Relaxed structures from a DFT study of Pt on Si's site at the Frank partial of vacancy type in Si (Fd-3m)

They can include metastable forms and reference structures, such as a clean host or a free molecule. Learned potentials proposed many of the starting structures, and made any amorphous part.

The defect in the dipole's cell (PtSi615), relaxed in r2SCAN:
616
Lattice="21.269 -20.057 -2.2998 19.0102 20.057 1.6686 0 0 15.3992" pbc="T T T"
Si 34.018 -6.038 -0.568
Si 34.013 -3.638 -0.581
Si 29.587 -3.112 -0.568
Si 36.251 -2.787 -0.603
Si 31.841 -7.039 -0.524
Si 22.989 -13.385 -0.357
Si 23.023 -11.033 -0.361
Si 29.708 -10.599 -0.435
Si 25.252 -10.161 -0.388
Si 25.29 -7.801 -0.389
Si 20.741 -7.295 -0.353
Si 27.478 -6.794 -0.423
Si 27.517 -4.412 -0.413
Si 22.945 -4.217 -0.352
Si 18.611 -1.134 -0.368
Si 18.422 -17.278 -0.335
Si 20.697 -16.525 -0.343
Si 20.732 -14.174 -0.338
Si 16.181 -13.31 -0.302
Si 16.199 -10.949 -0.294
Si 18.481 -10.335 -0.327
Si 18.5 -8.017 -0.334
Si 14.02 -6.874 -0.293
Si 20.741 -4.989 -0.348
Si 14.039 -4.54 -0.329
Si 16.347 -4.165 -0.343
Si 22.797 -1.936 -0.287
Si 11.759 -9.704 -0.196
Si 11.729 -7.317 -0.163
Si 24.914 -1.113 -0.231
Si 7.355 -6.048 -0.084
Si 24.828 1.156 -0.146
Si 7.388 -3.632 -0.041
Si 9.658 -2.883 -0.046
Si 2.804 -0.382 0.046
Si 27.093 1.439 -0.014
Si 7.305 0.439 0.133
Si 9.543 -0.348 0.245
Si 30.508 0.508 1.152
Si 32.857 -2.857 1.341
Si 13.187 -1.364 1.275
Si 32.787 -0.416 1.266
Si 39.679 -0.381 1.307
Si 37.427 0.394 1.286
Si 30.594 2.994 1.332
Si 30.693 -6.302 1.404
Si 30.677 -3.853 1.407
Si 15.467 -1.136 1.432
Si 32.876 3.681 1.365
Si 32.918 6.095 1.407
Si 26.362 -13.26 1.543
Si 26.391 -10.884 1.533
Si 28.57 -9.883 1.495
Si 28.601 -7.495 1.497
Si 24.133 -7.137 1.547
Si 26.351 -3.856 1.549
Si 15.44 1.129 1.531
Si 28.553 7.369 1.48
Si 28.521 9.754 1.515
Si 21.849 -17.289 1.578
Si 24.109 -16.492 1.572
Si 17.308 -14.124 1.614
Si 24.133 -14.129 1.565
Si 19.587 -13.423 1.591
Si 19.62 -11.082 1.593
Si 21.875 -10.315 1.569
Si 15.111 -10.085 1.639
Si 21.903 -7.981 1.567
Si 15.11 -7.741 1.627
Si 17.401 -7.236 1.593
Si 17.425 -4.938 1.583
Si 24.149 -4.807 1.563
Si 19.647 -4.223 1.578
Si 12.967 -3.65 1.595
Si 19.63 -1.918 1.565
Si 21.778 -1.147 1.623
Si 17.548 1.949 1.605
Si 26.258 4.578 1.64
Si 26.267 6.913 1.61
Si 24.079 10.984 1.615
Si 24.091 13.345 1.626
Si 12.837 -10.631 1.712
Si 26.215 -1.549 1.661
Si 21.72 1.153 1.679
Si 17.363 4.228 1.681
Si 23.956 4.191 1.652
Si 12.773 4.418 1.743
Si 19.562 5.006 1.668
Si 19.549 7.312 1.677
Si 14.99 7.805 1.719
Si 21.787 8.041 1.653
Si 15.019 10.164 1.723
Si 21.799 10.36 1.65
Si 17.247 11.042 1.691
Si 17.272 13.394 1.69
Si 19.528 14.186 1.666
Si 19.552 16.537 1.674
Si 21.826 17.292 1.664
Si 8.412 -6.99 1.824
Si 10.657 -6.362 1.787
Si 10.662 -3.944 1.837
Si 23.864 1.919 1.773
Si 12.8 6.795 1.761
Si 10.554 10.605 1.786
Si 3.969 -3.55 1.913
Si 6.241 -2.801 1.901
Si 27.84 0.234 1.915
Si 3.986 2.799 1.948
Si 10.69 3.143 1.937
Si 6.223 3.658 1.939
Si 6.234 6.052 1.915
Si 8.413 7.053 1.885
Si 6.186 -0.388 2.032
Si 3.946 0.406 1.983
Si 10.565 0.678 2.227
Pt 29.698 -0.793 2.96
Si 12.61 -0.117 3.142
Si 34.029 -3.658 3.246
Si 36.262 -2.793 3.236
Si 36.28 -0.399 3.191
Si 34.032 0.398 3.15
Si 31.851 -7.062 3.311
Si 34.026 -6.054 3.27
Si 34.006 2.817 3.274
Si 36.28 3.566 3.262
Si 29.635 4.007 3.334
Si 31.869 7.04 3.349
Si 29.708 -10.603 3.413
Si 27.46 -6.822 3.438
Si 29.554 -3.15 3.4
Si 16.467 -1.897 3.377
Si 14.228 1.585 3.45
Si 29.627 6.417 3.382
Si 18.422 -17.28 3.511
Si 20.697 -16.528 3.505
Si 20.73 -14.177 3.511
Si 22.986 -13.391 3.493
Si 16.177 -13.32 3.548
Si 23.019 -11.04 3.49
Si 18.479 -10.337 3.523
Si 25.247 -10.174 3.465
Si 18.501 -8.017 3.515
Si 25.279 -7.82 3.469
Si 20.743 -7.293 3.495
Si 20.743 -4.985 3.499
Si 14.039 -4.541 3.521
Si 27.514 -4.459 3.472
Si 16.347 -4.166 3.506
Si 22.95 -4.211 3.491
Si 22.83 -1.927 3.529
Si 18.612 -1.135 3.478
Si 18.558 1.165 3.532
Si 25.178 7.78 3.54
Si 25.172 10.123 3.531
Si 27.444 10.681 3.459
Si 16.196 -10.955 3.556
Si 14.02 -6.874 3.557
Si 24.961 -1.11 3.575
Si 20.701 1.936 3.592
Si 27.338 3.687 3.569
Si 13.975 3.868 3.643
Si 20.66 4.242 3.587
Si 16.165 4.82 3.616
Si 22.876 4.964 3.577
Si 16.158 7.146 3.635
Si 22.89 7.263 3.573
Si 18.385 7.995 3.607
Si 18.4 10.328 3.61
Si 20.653 11.1 3.581
Si 13.898 13.26 3.644
Si 20.676 13.438 3.585
Si 16.125 14.135 3.618
Si 22.953 14.143 3.559
Si 16.14 16.499 3.612
Si 18.399 17.298 3.601
Si 11.76 -9.704 3.655
Si 11.729 -7.317 3.687
Si 24.926 1.153 3.686
Si 11.662 7.488 3.697
Si 11.697 9.878 3.696
Si 13.876 10.883 3.653
Si 7.355 -6.048 3.766
Si 7.387 -3.632 3.809
Si 9.658 -2.883 3.804
Si 9.555 6.319 3.808
Si 2.803 -0.381 3.895
Si 0.552 0.391 3.871
Si 27.223 1.379 3.85
Si 7.36 2.874 3.867
Si 9.543 3.889 3.856
Si 7.305 0.439 3.983
Si 9.543 -0.348 4.095
Si 30.711 0.264 4.878
Si 32.954 -0.477 5.045
Si 13.187 -1.364 5.124
Si 37.425 0.392 5.13
Si 30.743 -3.991 5.225
Si 32.9 -2.908 5.177
Si 39.679 -0.381 5.155
Si 30.609 2.862 5.202
Si 32.867 3.651 5.212
Si 28.573 -9.898 5.349
Si 28.61 -7.516 5.347
Si 30.734 -6.385 5.269
Si 15.466 -1.135 5.28
Si 32.912 6.075 5.254
Si 28.556 7.367 5.331
Si 21.848 -17.289 5.428
Si 24.108 -16.493 5.422
Si 24.132 -14.131 5.415
Si 19.586 -13.425 5.441
Si 26.362 -13.264 5.394
Si 19.617 -11.086 5.443
Si 26.391 -10.89 5.384
Si 21.871 -10.32 5.419
Si 21.893 -7.987 5.419
Si 17.4 -7.237 5.442
Si 24.119 -7.146 5.398
Si 17.426 -4.939 5.431
Si 24.122 -4.819 5.417
Si 19.648 -4.223 5.425
Si 26.309 -3.876 5.396
Si 12.967 -3.65 5.444
Si 19.647 -1.917 5.4
Si 15.439 1.13 5.379
Si 28.522 9.753 5.365
Si 17.308 -14.126 5.464
Si 15.108 -10.09 5.489
Si 15.109 -7.745 5.476
Si 26.109 -1.58 5.535
Si 21.8 -1.149 5.451
Si 21.745 1.152 5.509
Si 17.548 1.95 5.451
Si 17.362 4.228 5.529
Si 23.958 4.186 5.497
Si 26.258 4.577 5.487
Si 19.562 5.006 5.515
Si 26.269 6.912 5.457
Si 19.548 7.313 5.526
Si 21.786 8.041 5.501
Si 21.798 10.36 5.499
Si 17.246 11.041 5.54
Si 24.079 10.984 5.463
Si 24.09 13.346 5.475
Si 17.272 13.394 5.538
Si 19.527 14.186 5.515
Si 19.552 16.537 5.522
Si 21.826 17.292 5.513
Si 12.834 -10.64 5.56
Si 10.657 -6.362 5.637
Si 23.897 1.911 5.59
Si 12.773 4.418 5.593
Si 12.799 6.796 5.61
Si 14.989 7.805 5.568
Si 15.018 10.165 5.572
Si 10.56 10.591 5.627
Si 8.411 -6.99 5.674
Si 10.661 -3.944 5.687
Si 8.413 7.05 5.734
Si 3.968 -3.55 5.762
Si 6.24 -2.8 5.75
Si 27.732 0.121 5.849
Si 3.945 0.406 5.832
Si 3.985 2.799 5.797
Si 10.69 3.143 5.787
Si 6.222 3.657 5.789
Si 6.233 6.051 5.765
Si 6.186 -0.388 5.882
Si 10.565 0.677 6.078
Si 29.748 -0.703 6.795
Si 36.293 -0.401 7.045
Si 12.611 -0.117 6.992
Si 34.051 0.399 7.002
Si 34.035 -6.062 7.13
Si 34.043 -3.666 7.106
Si 29.597 -3.167 7.107
Si 36.272 -2.795 7.089
Si 34.014 2.815 7.119
Si 36.285 3.565 7.112
Si 31.871 -7.093 7.184
Si 16.475 -1.896 7.22
Si 29.623 3.973 7.159
Si 29.622 6.396 7.226
Si 31.865 7.027 7.195
Si 22.988 -13.387 7.343
Si 23.022 -11.035 7.34
Si 29.712 -10.611 7.268
Si 25.251 -10.165 7.313
Si 25.286 -7.806 7.315
Si 20.735 -7.298 7.347
Si 27.477 -6.805 7.278
Si 27.51 -4.427 7.297
Si 22.93 -4.216 7.345
Si 18.623 -1.135 7.316
Si 14.229 1.585 7.298
Si 27.444 10.68 7.307
Si 18.425 -17.278 7.363
Si 20.7 -16.526 7.356
Si 20.732 -14.175 7.361
Si 16.178 -13.32 7.397
Si 16.195 -10.957 7.406
Si 18.477 -10.34 7.373
Si 18.495 -8.021 7.366
Si 14.02 -6.875 7.406
Si 20.73 -4.991 7.351
Si 14.04 -4.541 7.37
Si 16.347 -4.164 7.355
Si 22.776 -1.935 7.394
Si 24.885 -1.11 7.449
Si 18.568 1.166 7.372
Si 20.714 1.935 7.425
Si 27.323 3.683 7.414
Si 20.659 4.241 7.434
Si 22.875 4.961 7.421
Si 22.89 7.261 7.419
Si 25.177 7.779 7.386
Si 25.171 10.123 7.379
Si 20.652 11.1 7.43
Si 20.676 13.439 7.435
Si 22.952 14.144 7.408
Si 11.759 -9.708 7.503
Si 11.729 -7.319 7.536
Si 13.975 3.868 7.492
Si 16.165 4.819 7.465
Si 16.158 7.146 7.485
Si 11.662 7.488 7.548
Si 18.384 7.995 7.456
Si 11.698 9.877 7.548
Si 18.399 10.328 7.459
Si 13.876 10.882 7.504
Si 13.899 13.259 7.494
Si 16.126 14.134 7.467
Si 16.143 16.498 7.46
Si 18.4 17.298 7.45
Si 7.354 -6.046 7.614
Si 24.859 1.156 7.556
Si 7.386 -3.63 7.658
Si 9.658 -2.882 7.654
Si 2.803 -0.382 7.745
Si 0.552 0.391 7.721
Si 27.138 1.388 7.71
Si 7.359 2.873 7.718
Si 9.543 3.888 7.706
Si 9.555 6.318 7.658
Si 7.303 0.438 7.834
Si 9.543 -0.348 7.945
Si 30.728 0.363 8.786
Si 32.956 -0.433 8.908
Si 30.73 -3.898 9.048
Si 32.906 -2.871 9.023
Si 13.197 -1.364 8.973
Si 39.683 -0.381 9.007
Si 37.433 0.395 8.986
Si 30.718 -6.331 9.092
Si 15.478 -1.134 9.128
Si 30.611 2.91 9.055
Si 32.878 3.657 9.062
Si 32.914 6.078 9.104
Si 26.362 -13.261 9.243
Si 26.392 -10.885 9.233
Si 28.573 -9.888 9.196
Si 28.612 -7.498 9.192
Si 24.121 -7.14 9.245
Si 26.312 -3.862 9.238
Si 15.445 1.131 9.224
Si 28.552 7.36 9.174
Si 28.52 9.749 9.212
Si 21.847 -17.289 9.28
Si 24.108 -16.492 9.273
Si 17.31 -14.122 9.315
Si 24.132 -14.129 9.265
Si 19.588 -13.423 9.291
Si 19.618 -11.083 9.293
Si 21.872 -10.317 9.268
Si 15.106 -10.09 9.338
Si 21.895 -7.984 9.268
Si 15.106 -7.745 9.326
Si 17.396 -7.239 9.293
Si 17.42 -4.941 9.282
Si 24.124 -4.812 9.26
Si 19.639 -4.225 9.278
Si 12.969 -3.649 9.294
Si 19.621 -1.919 9.259
Si 21.764 -1.147 9.315
Si 17.555 1.949 9.294
Si 23.947 4.192 9.349
Si 26.249 4.578 9.332
Si 26.264 6.913 9.304
Si 21.786 8.04 9.348
Si 21.797 10.359 9.348
Si 24.077 10.986 9.311
Si 24.089 13.347 9.324
Si 12.833 -10.639 9.41
Si 26.079 -1.57 9.387
Si 21.709 1.153 9.368
Si 17.362 4.227 9.378
Si 12.774 4.418 9.443
Si 19.562 5.005 9.364
Si 19.548 7.312 9.374
Si 14.99 7.805 9.419
Si 15.019 10.164 9.423
Si 17.246 11.041 9.391
Si 17.272 13.394 9.389
Si 19.528 14.186 9.365
Si 19.553 16.537 9.373
Si 21.826 17.291 9.363
Si 8.411 -6.987 9.521
Si 10.657 -6.361 9.486
Si 10.663 -3.943 9.536
Si 23.849 1.921 9.457
Si 12.799 6.796 9.461
Si 10.569 10.57 9.494
Si 3.967 -3.55 9.614
Si 6.239 -2.8 9.601
Si 3.983 2.798 9.648
Si 10.691 3.142 9.637
Si 6.221 3.655 9.64
Si 6.233 6.048 9.617
Si 8.414 7.045 9.588
Si 6.182 -0.388 9.733
Si 27.69 0.137 9.699
Si 3.94 0.405 9.685
Si 10.569 0.677 9.927
Si 29.708 -0.671 10.652
Si 12.617 -0.116 10.839
Si 36.269 -2.789 10.939
Si 36.299 -0.395 10.903
Si 34.067 0.408 10.86
Si 31.854 -7.053 11.019
Si 34.03 -6.048 10.977
Si 34.036 -3.652 10.955
Si 29.586 -3.139 10.961
Si 34.018 2.824 10.974
Si 36.288 3.57 10.964
Si 29.616 3.987 11.018
Si 31.863 7.029 11.044
Si 29.711 -10.601 11.115
Si 27.477 -6.797 11.126
Si 27.509 -4.418 11.14
Si 16.471 -1.897 11.078
Si 14.236 1.585 11.147
Si 29.619 6.406 11.075
Si 18.42 -17.277 11.217
Si 20.697 -16.526 11.208
Si 20.731 -14.175 11.212
Si 22.988 -13.386 11.193
Si 16.179 -13.317 11.247
Si 23.023 -11.034 11.189
Si 18.477 -10.339 11.223
Si 25.252 -10.162 11.162
Si 18.496 -8.02 11.215
Si 25.288 -7.802 11.162
Si 20.735 -7.297 11.196
Si 20.731 -4.991 11.2
Si 14.039 -4.54 11.221
Si 16.346 -4.165 11.207
Si 22.932 -4.216 11.192
Si 22.76 -1.936 11.249
Si 18.616 -1.135 11.181
Si 18.551 1.165 11.228
Si 25.172 7.785 11.232
Si 25.169 10.128 11.226
Si 27.442 10.684 11.153
Si 16.196 -10.954 11.256
Si 14.019 -6.874 11.256
Si 24.863 -1.107 11.301
Si 20.692 1.936 11.285
Si 27.314 3.69 11.257
Si 13.976 3.869 11.342
Si 20.653 4.243 11.286
Si 16.166 4.819 11.315
Si 22.869 4.965 11.274
Si 16.159 7.146 11.336
Si 22.886 7.264 11.27
Si 18.385 7.994 11.307
Si 18.399 10.328 11.31
Si 20.653 11.099 11.28
Si 20.675 13.439 11.286
Si 16.129 14.134 11.321
Si 22.952 14.143 11.259
Si 16.147 16.499 11.315
Si 18.403 17.299 11.302
Si 11.758 -9.704 11.352
Si 11.729 -7.318 11.385
Si 24.832 1.159 11.406
Si 11.666 7.48 11.405
Si 11.705 9.866 11.41
Si 13.88 10.88 11.358
Si 13.905 13.257 11.352
Si 7.355 -6.048 11.464
Si 7.387 -3.632 11.508
Si 9.659 -2.883 11.503
Si 9.557 6.315 11.511
Si 2.796 -0.381 11.6
Si 0.541 0.391 11.581
Si 27.107 1.4 11.557
Si 7.36 2.873 11.568
Si 9.544 3.886 11.557
Si 7.306 0.438 11.682
Si 9.545 -0.348 11.794
Si 30.714 0.385 12.628
Si 13.19 -1.364 12.823
Si 32.939 -0.418 12.757
Si 30.712 -6.311 12.944
Si 30.721 -3.873 12.906
Si 32.899 -2.858 12.875
Si 39.664 -0.379 12.871
Si 37.404 0.394 12.859
Si 30.608 2.928 12.905
Si 32.877 3.665 12.914
Si 28.573 -9.882 13.044
Si 28.611 -7.491 13.04
Si 15.469 -1.135 12.981
Si 32.914 6.084 12.955
Si 28.547 7.379 13.018
Si 21.849 -17.288 13.129
Si 24.109 -16.49 13.122
Si 24.134 -14.127 13.115
Si 19.586 -13.423 13.141
Si 26.363 -13.258 13.092
Si 19.618 -11.083 13.142
Si 26.393 -10.882 13.082
Si 21.873 -10.316 13.118
Si 21.897 -7.983 13.116
Si 17.399 -7.236 13.143
Si 24.123 -7.138 13.094
Si 17.425 -4.939 13.133
Si 24.128 -4.809 13.107
Si 19.645 -4.224 13.129
Si 26.316 -3.856 13.086
Si 12.968 -3.649 13.144
Si 19.631 -1.919 13.12
Si 15.442 1.13 13.08
Si 26.26 6.924 13.149
Si 28.518 9.76 13.058
Si 17.308 -14.123 13.165
Si 15.109 -10.085 13.188
Si 15.109 -7.742 13.176
Si 26.077 -1.563 13.226
Si 21.778 -1.148 13.182
Si 21.698 1.152 13.221
Si 17.551 1.95 13.153
Si 17.362 4.228 13.23
Si 23.944 4.193 13.199
Si 26.242 4.594 13.173
Si 19.562 5.006 13.217
Si 19.549 7.312 13.226
Si 21.787 8.041 13.201
Si 21.798 10.36 13.199
Si 17.247 11.042 13.243
Si 24.079 10.984 13.163
Si 24.09 13.345 13.175
Si 17.272 13.395 13.244
Si 19.527 14.187 13.218
Si 19.551 16.538 13.227
Si 21.825 17.292 13.216
Si 12.836 -10.633 13.259
Si 10.657 -6.362 13.336
Si 23.836 1.92 13.311
Si 12.775 4.415 13.296
Si 12.802 6.792 13.316
Si 14.991 7.804 13.271
Si 15.02 10.165 13.278
Si 10.56 10.596 13.334
Si 8.411 -6.989 13.373
Si 10.662 -3.944 13.386
Si 8.414 7.051 13.435
Si 3.969 -3.55 13.463
Si 6.241 -2.801 13.451
Si 27.672 0.157 13.534
Si 3.945 0.406 13.532
Si 3.985 2.799 13.498
Si 10.691 3.141 13.488
Si 6.223 3.658 13.489
Si 6.234 6.052 13.466
Si 6.186 -0.389 13.581
Si 10.567 0.677 13.778
Si 29.688 -0.628 14.497
Si 12.612 -0.118 14.692
Si 36.239 -0.392 14.778
Si 33.973 0.405 14.755
Si 34.004 2.825 14.83
Si 36.28 3.568 14.815
Si 16.466 -1.896 14.928
Si 29.607 4.033 14.851
Si 29.614 6.435 14.916
Si 31.865 7.038 14.894
Si 14.231 1.583 15
Si 27.444 10.681 15.007
Si 18.557 1.166 15.084
Si 20.7 1.937 15.145
Si 27.31 3.721 15.093
Si 20.657 4.243 15.138
Si 22.873 4.964 15.129
Si 22.889 7.263 15.123
Si 25.177 7.779 15.088
Si 25.171 10.123 15.08
Si 20.654 11.099 15.131
Si 20.677 13.438 15.136
Si 22.954 14.143 15.109
Si 13.977 3.866 15.194
Si 16.166 4.818 15.166
Si 16.16 7.145 15.186
Si 18.386 7.994 15.157
Si 18.401 10.327 15.161
Si 13.874 10.888 15.208
Si 13.894 13.267 15.203
Si 16.122 14.139 15.172
Si 16.136 16.503 15.17
Si 18.396 17.3 15.156
Si 11.661 7.492 15.252
Si 11.695 9.885 15.254
Si 0.554 0.392 15.424
Si 7.36 2.874 15.417
Si 9.544 3.889 15.406
Si 9.556 6.32 15.359
